DFT results

TiZrSe2H2Br2 (space group R3m), (0001)-plane biaxial strain: -2.25%, cell clamped out of plane | PET-OMat-S+D3(BJ) (machine-learned potential) | strain energy 11.87 meV/atom | mean biaxial stress (tension positive) -5.142 GPa
Cu4O3 (space group I41/amd), +1.5% uniaxial strain along [100], other dimensions held | MACE-MPA-0 (machine-learned potential) | strain energy 1.222 meV/atom | longitudinal stress in uniaxial tension (+) or compression (−) 2.093 GPa
AlMn2B2 MAB phase, (001)-plane biaxial strain: -1.2% | PET-OMat-S (machine-learned potential) | strain energy 4.115 meV/atom | mean biaxial stress (tension positive) -6.133 GPa
beta-Li3TaO4 (space group C2/c), -1% uniaxial strain along [100] | DFT (r2SCAN) | strain energy 0.333 meV/atom | longitudinal stress in uniaxial tension (+) or compression (−) -0.827 GPa
Cu2ScYO4 (space group P-3m1), (0001)-plane biaxial strain: -3.6% | DFT (PBEsol) | strain energy 24.91 meV/atom | mean biaxial stress (tension positive) -8.116 GPa
IrIn6O12 (space group R-3), +1% uniaxial strain along [0001], other dimensions held | N12 | strain energy 0.724 meV/atom | longitudinal stress in uniaxial tension (+) or compression (−) 2.488 GPa
orthorhombic Bi2Se3, +0.75% axial strain in the [010] direction | PET-OMat-S (machine-learned potential) | strain energy 0.284 meV/atom | longitudinal stress in uniaxial tension (+) or compression (−) 0.381 GPa
GeSi12C (space group R3m), +1.5% biaxial strain in the (0001) plane, other dimensions held | MACE-MPA-0 (machine-learned potential) | strain energy 5.605 meV/atom | mean biaxial stress (tension positive) 3.011 GPa